Computed values

CuPt2W (Pmmm) | SCAN (remark: doubtful: it includes the strain energy of another functional's geometry) | enthalpy of formation -0.28 eV/atom
Li2NaP (R3m) | r²SCAN | enthalpy of formation -0.65 eV/atom
Mo2InC (P-6m2) | BLYP | enthalpy of formation 0.15 eV/atom
CuZrTi (I4mm) | r²SCAN | enthalpy of formation -0.12 eV/atom
La2BaSe4 (Fd-3m) | PET-MAD-S 1.6 (machine-learned potential) | enthalpy of formation -2.27 eV/atom
NiMoZrHf (P4mm) | LDA (remark: doubtful: it includes the strain energy of another functional's geometry) | enthalpy of formation -0.23 eV/atom
Mg2Ca6O (Fm-3m) | r²SCAN | enthalpy of formation -0.70 eV/atom
Hf3TiC4 (Cmmm) | MACE-MPA-0 (machine-learned potential) | enthalpy of formation -0.96 eV/atom
TiNb2V (F-43m) | r²SCAN | enthalpy of formation 0.09 eV/atom
PbHf4GeAs6 (I-42m) | PBEsol | enthalpy of formation -0.61 eV/atom
Al3InP3As (P3m1) | MACE-MPA-0 (machine-learned potential) | enthalpy of formation -0.47 eV/atom
TaFeCoPb (F-43m) | PET-OMat-S (machine-learned potential) | enthalpy of formation 0.25 eV/atom
Ga4BAs5 (R3m) | r²SCAN | enthalpy of formation -0.26 eV/atom
Sn2AlPtBa (Imm2) | PBEsol | enthalpy of formation -0.72 eV/atom
SnRhTa (F-43m) | MS-PBEl | enthalpy of formation -0.51 eV/atom
AlGa5P6 (C222) | PBEsol | enthalpy of formation -0.44 eV/atom
WRuNi2 (I4/mmm) | PBEsol | enthalpy of formation -0.03 eV/atom
HgMg4Se2Te3 (Imm2) | AM05 | enthalpy of formation -0.82 eV/atom
AlZr2Si2 (Immm) | WC (remark: doubtful: it includes the strain energy of another functional's geometry) | enthalpy of formation -0.80 eV/atom
CdCu2SiS2Te2 (C2) | MACE-MPA-0 (machine-learned potential) | enthalpy of formation -0.32 eV/atom
Ba2Li2CoO2Se2 (I4/mmm) | mBEEF (remark: doubtful: it includes the strain energy of another functional's geometry) | enthalpy of formation -1.83 eV/atom
SrBa3AsSe2I (Pm) | r²SCAN | enthalpy of formation -2.03 eV/atom
Au5Pd (Cmmm) | r²SCAN | enthalpy of formation -0.07 eV/atom
Ga5AlN2P4 (P3m1) | LAK (remark: doubtful: it includes the strain energy of another functional's geometry) | enthalpy of formation -0.41 eV/atom
KRbNaSb (F-43m) | r²SCAN | enthalpy of formation -0.38 eV/atom
ordered Zr0.25Ti1.75N (Imm2) | PET-OMat-S (machine-learned potential) | enthalpy of formation -1.33 eV/atom
V2ZnCu (P4mm) | RPA@r2SCAN | enthalpy of formation 0.07 eV/atom
MgLaRu2Ge2 (P4mm) | rMS-RPBEl | enthalpy of formation -0.57 eV/atom
Ag4Au (Immm) | HSE06 | enthalpy of formation -0.03 eV/atom
Ca2BaBr6 (P-31m) | r²SCAN | enthalpy of formation -2.49 eV/atom
Mg3Hf4Zr2 (P-1) | LDA (remark: doubtful: it includes the strain energy of another functional's geometry) | enthalpy of formation 0.06 eV/atom
PtSrTe (I41md) | SCAN+rVV10 | enthalpy of formation -1.25 eV/atom